Computed values

crystal; space group; system; theory; remark; bulk modulus K [GPa]; experiment
Mg3Pt3Cu2; Immm; -; PET-OMat-S (machine-learned potential); -; 123; -
BiInF6; R-3; -; LDA; -; 64; -
IrGe; P2₁/c; -; PET-OMat-S (machine-learned potential); -; 147; -
Mg3Y3AuSi2; P-62m; -; PET-MAD-S 1.6 (machine-learned potential); -; 69; -
Pd2NiSi4; C2/m; -; PBEsol; doubtful: it relaxed to a cell whose proportions differ from the given one's by over 8%; 158; -
ordered Zr₀.₂₅Ti₀.₇₅Se₂; R-3m; -; rVV10; -; 34; -
BaFePtO6; P-31c; -; MACE-MPA-0 (machine-learned potential); -; 72; -
NbV₄Ir; F-43m; -; PBEsol; -; 225; -
AgNa₂Cl₃; P-3m1; cell parameters taken from KNa₂Cl₃; r2SCAN; -; 18; -
MgMn₂Cl₆; C2/m; -; rVV10; not the ground state; 26; -
HfNbO₄; I-4m2; -; SevenNet-0 (machine-learned potential); -; 155; -
SrCu3Ge4O12; Im-3; on the lattice of SrCu3Sn4O12; PBEsol; doubtful: two programs disagree under PBEsol; 96; -
Fe₂NiPd; P4/mmm; -; SevenNet-0 (machine-learned potential); -; 123; -
Pb3Sn2CdS6; C2/m; -; PET-OMAD-S (machine-learned potential); -; 56; -
Lu₄P₃Bi; Pm-3m; -; PBEsol; -; 85; -
Pt₂Ti₃Si₄; P3m1; -; PET-OMat-S (machine-learned potential); -; 121; -
WCoRu3; Cm; -; PET-OMat-S (machine-learned potential); -; 267; -
Sr₂UMgO₆; Fm-3m; -; CHGNet 0.3.0 (machine-learned potential); -; 117; -
SrO₄ (strontium superoxide); C2/c; -; SevenNet-l3i5 (machine-learned potential); -; 53; -
La₂CoIr₃B₄C₂; P4₂/nnm; -; MACE-MPA-0 (machine-learned potential); -; 177; -
CO₂ (carbon dioxide); Cmce; -; LDA; -; 16; CO2 (I, Pa-3): bulk modulus = 6.1 GPa
Ru₇IrNi₂; P3m1; -; PET-OMat-S (machine-learned potential); -; 275; -
CsGeSbI6; P312; -; r2SCAN; -; 10; -
NaAlSiSe₄; I-4; -; SevenNet-0 (machine-learned potential); -; 23; -